formula & system & functional & remark & mean initial-state O 1s binding-energy shift (relative to the same atoms without the defect) [eV] \\
\hline
amorphous In-Ga-Zn oxide (In:Ga:Zn = 1:3:2) & 11 non-hydroxyl O atoms (those within 4 Å of the defect) at interstitial H (charge +1; as a hydroxyl; nearest metals Zn at 2.4 Å, In at 2.5 Å, Zn at 2.6 Å, Ga at 2.8 Å and Zn at 3.5 Å) & r²SCAN & not checked against measurements; a learned potential made the glass; without the cell's charged background, about 0.2 eV higher per unit of positive charge & 0.15 \\
Ga-Zn-O in the amorphous phase (Ga:Zn at. ratio 5:1) & 12 O atoms (those within 4 Å of the defect) at an O vacancy holding one H (charge +1; as H on metal; the missing O was bonded to 2 Ga and 1 Zn; nearest metals Ga at 1.6 Å, Zn at 2.3 Å, Ga at 2.8 Å, Ga at 2.8 Å and Ga at 3.2 Å) & r²SCAN & not checked against measurements; a learned potential made the glass; without the cell's charged background, about 0.2 eV higher per unit of positive charge & 0.14 \\
Ga-Zn-O in the amorphous phase (Ga:Zn at. ratio 2:1) & 14 non-hydroxyl O atoms (those within 4 Å of the defect) at interstitial H (charge +1; as a hydroxyl; nearest metals Zn at 2.4 Å, Zn at 2.5 Å, Ga at 2.6 Å, Zn at 2.7 Å and Ga at 3.0 Å) & r²SCAN & not checked against measurements; a learned potential made the glass; includes a lasting rearrangement of the glass; without the cell's charged background, about 0.2 eV higher per unit of positive charge & -0.01 \\
amorphous indium gallium zinc oxide with an atomic ratio of In:Ga:Zn = 1:2:1 & 20 O atoms (those within 4 Å of the defect) at an O vacancy with one H 2.4 Å away (charge -1; as H on metal; the missing O was bonded to 3 Ga; the metals nearest to the vacant site are Ga at 1.4 Å, Zn at 2.0 Å, Ga at 2.3 Å, Zn at 3.0 Å and Ga at 3.2 Å) & r²SCAN & not checked against measurements; a learned potential made the glass; metals trap two of the electrons, and in HSE06 such forms are almost never as stable as charge +1; without the cell's charged background, about 0.2 eV higher per unit of positive charge & 0.02 \\
Ga-Zn-O in the amorphous phase (Ga:Zn at. ratio 1:5) & 12 O atoms (those within 4 Å of the defect) at an O vacancy (charge +2; the missing O was bonded to 4 Zn; nearest metals Zn at 2.1 Å, Zn at 2.6 Å, Zn at 2.7 Å, Zn at 2.8 Å and Zn at 3.4 Å) & r²SCAN & not checked against measurements; a learned potential made the glass; without the cell's charged background, about 0.2 eV higher per unit of positive charge & 0.23 \\
In-Zn-O in the amorphous phase (In:Zn at. ratio 2:1) & 10 O atoms (those within 4 Å of the defect) at an O vacancy (charge 0; the missing O was bonded to 3 In and 1 Zn; nearest metals In at 1.2 Å, In at 2.2 Å, In at 2.4 Å, Zn at 2.6 Å and In at 3.6 Å) & r²SCAN & not checked against measurements; a learned potential made the glass; it may ionize in a larger cell & 0.17 \\
amorphous indium gallium zinc oxide with an atomic ratio of In:Ga:Zn = 1:3:6 & 12 non-hydroxyl O atoms (those within 4 Å of the defect) at interstitial H (charge -1; as a hydroxyl; nearest metals Zn at 2.4 Å, Ga at 2.4 Å, Ga at 2.6 Å, Ga at 2.8 Å and Zn at 3.1 Å) & r²SCAN & not checked against measurements; a learned potential made the glass; metals trap two of the electrons, and in HSE06 such forms are almost never as stable as charge +1; without the cell's charged background, about 0.2 eV higher per unit of positive charge & -0.12 \\
In-Ga-O in the amorphous phase (In:Ga at. ratio 3:1) & 12 non-hydroxyl O atoms (those within 4 Å of the defect) at interstitial H (charge +1; as a hydroxyl; nearest metals In at 2.4 Å, In at 2.4 Å, In at 2.8 Å, In at 2.9 Å and In at 2.9 Å) & r²SCAN & not checked against measurements; a learned potential made the glass; without the cell's charged background, about 0.2 eV higher per unit of positive charge & 0.23 \\
amorphous Ga-Zn oxide (Ga:Zn = 1:1) & 18 O atoms (those within 4 Å of the defect) at an O vacancy with one H 2.5 Å away (charge -1; as H on metal; the missing O was bonded to 1 Ga and 2 Zn; the metals nearest to the vacant site are Ga at 1.6 Å, Zn at 1.7 Å, Zn at 2.2 Å, Ga at 2.9 Å and Ga at 3.3 Å) & r²SCAN & not checked against measurements; a learned potential made the glass; metals trap two of the electrons; without the cell's charged background, about 0.2 eV higher per unit of positive charge & -0.16 \\
amorphous indium gallium zinc oxide with an atomic ratio of In:Ga:Zn = 10:1:1 & 10 O atoms (those within 4 Å of the defect) at an O vacancy (charge 0; the missing O was bonded to 3 In and 1 Ga; nearest metals Ga at 1.5 Å, In at 2.2 Å, In at 2.2 Å, In at 2.8 Å and In at 3.6 Å) & r²SCAN & not checked against measurements; a learned potential made the glass; the structure isn't a minimum in HSE06; includes a lasting rearrangement of the glass & -0.04 \\
In-Zn-O in the amorphous phase (In:Zn at. ratio 5:1) & 12 O atoms (those within 4 Å of the defect) at an O vacancy (charge +2; the missing O was bonded to 4 In; nearest metals In at 2.2 Å, In at 2.2 Å, In at 2.4 Å, In at 2.4 Å and In at 3.0 Å) & r²SCAN & not checked against measurements; a learned potential made the glass; without the cell's charged background, about 0.2 eV higher per unit of positive charge & 0.17 \\
In-Zn-O in the amorphous phase (In:Zn at. ratio 1:5) & 11 non-hydroxyl O atoms (those within 4 Å of the defect) at interstitial H (charge +1; as a hydroxyl; nearest metals Zn at 2.4 Å, Zn at 2.4 Å, Zn at 2.5 Å, In at 2.7 Å and Zn at 2.7 Å) & r²SCAN & not checked against measurements; a learned potential made the glass; without the cell's charged background, about 0.2 eV higher per unit of positive charge & 0.18 \\
In-Zn-O in the amorphous phase (In:Zn at. ratio 1:2) & 13 non-hydroxyl O atoms (those within 4 Å of the defect) at interstitial H (charge -1; as a hydroxyl; nearest metals Zn at 2.3 Å, Zn at 2.5 Å, In at 2.6 Å, In at 2.6 Å and In at 2.8 Å) & r²SCAN & not checked against measurements; a learned potential made the glass; it may ionize in a larger cell; metals trap two of the electrons, and in HSE06 such forms are almost never as stable as charge +1; includes a lasting rearrangement of the glass; without the cell's charged background, about 0.2 eV higher per unit of positive charge & 0.13 \\
a-InGaZnO4 & 14 O atoms (those within 4 Å of the defect) at an O vacancy holding one H (charge -1; as H on metal; the missing O was bonded to 3 In and 1 Zn; nearest metals In at 1.7 Å, Zn at 1.7 Å, In at 2.1 Å, In at 2.5 Å and Ga at 3.6 Å) & r²SCAN & not checked against measurements; a learned potential made the glass; it may ionize in a larger cell; metals trap two of the electrons, and in HSE06 such forms are almost never as stable as charge +1; without the cell's charged background, about 0.2 eV higher per unit of positive charge & -0.03 \\
In-Ga-O in the amorphous phase (In:Ga at. ratio 1:5) & 13 O atoms (those within 4 Å of the defect) at an O vacancy (charge +2; the missing O was bonded to 3 Ga; nearest metals Ga at 1.7 Å, Ga at 2.1 Å, Ga at 2.2 Å, Ga at 2.5 Å and Ga at 3.3 Å) & r²SCAN & not checked against measurements; a learned potential made the glass; without the cell's charged background, about 0.2 eV higher per unit of positive charge & 0.08 \\
a-Ga2O3 & 19 O atoms (those within 4 Å of the defect) at an O vacancy with one H 3.0 Å away (charge -1; as H on metal; the missing O was bonded to 3 Ga; the metals nearest to the vacant site are Ga at 1.5 Å, Ga at 1.8 Å, Ga at 2.3 Å, Ga at 3.2 Å and Ga at 3.5 Å) & r²SCAN & not checked against measurements; a learned potential made the glass; metals trap two of the electrons; without the cell's charged background, about 0.2 eV higher per unit of positive charge & -0.01 \\
amorphous indium gallium zinc oxide with an atomic ratio of In:Ga:Zn = 2:3:1 & 11 non-hydroxyl O atoms (those within 4 Å of the defect) at interstitial H (charge -1; as a hydroxyl; nearest metals In at 2.6 Å, In at 2.7 Å, In at 2.7 Å, In at 2.8 Å and In at 2.9 Å) & r²SCAN & not checked against measurements; a learned potential made the glass; it may ionize in a larger cell; metals trap two of the electrons, and in HSE06 such forms are almost never as stable as charge +1; includes a lasting rearrangement of the glass; without the cell's charged background, about 0.2 eV higher per unit of positive charge & -0.13 \\
In-Zn-O in the amorphous phase (In:Zn at. ratio 1:1) & 19 O atoms (those within 4 Å of the defect) at an O vacancy with one H 3.4 Å away (charge -1; as H on metal; the missing O was bonded to 3 In and 1 Zn; the metals nearest to the vacant site are Zn at 1.6 Å, In at 1.9 Å, In at 1.9 Å, In at 2.8 Å and In at 3.4 Å) & r²SCAN & not checked against measurements; a learned potential made the glass; it may ionize in a larger cell; metals trap two of the electrons, and in HSE06 such forms are almost never as stable as charge +1; without the cell's charged background, about 0.2 eV higher per unit of positive charge & -0.01 \\